SevenNet-l3i5 (machine-learned potential) predicts that Cu₂Ir₃Pt (space group P4mm) has a lowest zone-center optical phonon frequency (negative if imaginary) of 50.42 cm⁻¹. MACE-MPA-0 (machine-learned potential) predicts that Mo2Co3Si4 (space group Imm2) has a lowest zone-center optical phonon frequency (negative if imaginary) of 126.8 cm⁻¹. MACE-MPA-0 (machine-learned potential) gives Ti3V2Hf3 (space group Immm) a lowest zone-center optical phonon frequency (negative if imaginary) of -45.93 cm⁻¹. rVV10 predicts that XeF₂ (xenon difluoride) (space group I4/mmm) (under 2 GPa pressure) has a lowest zone-center optical phonon frequency (negative if imaginary) of 152.0 cm⁻¹.